First-principles data

* cubic Al3Sc (scandium trialuminide) in Pm-3m, no. 221, substitutional osmium on the aluminum site, rich limits set by the pure elements or spontaneous vacancies, ignoring other compounds: r2SCAN meta-GGA (remark: not checked against measurements) defect formation energy of dissolved Os, Al-rich chemical potentials, bulk Os reference -0.23 eV, defect formation energy of dissolved Os, Sc-rich chemical potentials, bulk Os reference -0.89 eV
* TaN in P-6m2, Pd on N's site, rich limits set by the pure elements or spontaneous vacancies, ignoring other compounds: RPBE on r2SCAN geometries (remark: not checked against measurements) defect formation energy of dissolved Pd, Ta-rich chemical potentials, bulk Pd reference 7.25 eV, defect formation energy of dissolved Pd, N-rich chemical potentials, bulk Pd reference 9.14 eV